Calculated properties

DFT (PBE) run on PdNiGe2 (Pmn21), (100) surface, 7.0 Å film (remark: doubtful: it includes the strain energy of another functional's geometry) finished: surface energy = 1.21 J/m²
DFT (PBE) run on WCo (#187), (11-20) facet, 4.0 Å film finished: surface energy = 2.67 J/m²
DFT (PBEsol) run on BeCdSSe (#160), (11-20) facet, 5.8 Å film finished: surface energy = 0.43 J/m²
DFT-LDA run on PtSeTe (#156), (11-20) facet, 9.8 Å film (remark: doubtful: it includes the strain energy of another functional's geometry) finished: surface energy = 1.05 J/m²
DFT (PBE) run on Li4SSe (R-3m), (11-20) surface, 4.2 Å film finished: surface energy = 0.41 J/m²
DFT (PBE) run on rutile-type ZrO2 (P42/mnm), (100) surface, 9.8 Å film finished: surface energy = 1.03 J/m²; vs experiment: ZrO2 (amorphous): mean surface energy 0.7 J/m² (surface enthalpy, derived from calorimetric data)
DFT (PBE) run on GeSiN2O (#9), (010) facet, 5.7 Å film finished: surface energy = 1.72 J/m²
DFT (PBE) run on IrMoO5 (#38), (010) facet, 5.9 Å film finished: surface energy = 0.71 J/m²
EAM (force field) run on WMo (#65), (010) facet, 6.7 Å film finished: surface energy = 2.36 J/m²
optB88-vdW run on gamma′-trinickel aluminide (#221), (111) facet, 6.1 Å film (remark: doubtful: it includes the strain energy of another functional's geometry) finished: surface energy = 2.23 J/m²
DFT (PBE) run on wurtzite indium monophosphide (#186), (10-10) facet, 14.6 Å film finished: surface energy = 0.51 J/m²; vs experiment: InP (F-43m): surface energy 0.86 J/m² (single crystal, (110) face, indentation bend fracture)
PET-OMAD-S (machine-learned potential) run on wurtzite gallium monoarsenide, (10-10) facet, 13.8 Å film finished: surface energy = 0.56 J/m²; vs experiment: GaAs (zinc-blende, F-43m): surface energy 0.86 J/m² ((110) face)
PBE+rVV10L run on CrB-type CaSi (Cmcm), (001) surface, 5.8 Å film (remark: doubtful: it includes the strain energy of another functional's geometry) finished: surface energy = 1.04 J/m²
DFT (PBEsol) run on zinc-blende gallium monophosphide, (110) facet, 11.6 Å film finished: surface energy = 0.88 J/m²; vs experiment: surface energy 1.9 J/m² (zinc-blende, (110) face)
DFT-LDA run on CuGaSSe (Cc), (010) surface, 11.7 Å film (remark: doubtful: it includes the strain energy of another functional's geometry) finished: surface energy = 0.57 J/m²
RPBE run on Mg2Cd2Se3Te (#156), (11-20) facet, 8.8 Å film (remark: doubtful: it includes the strain energy of another functional's geometry) finished: surface energy = 0.22 J/m²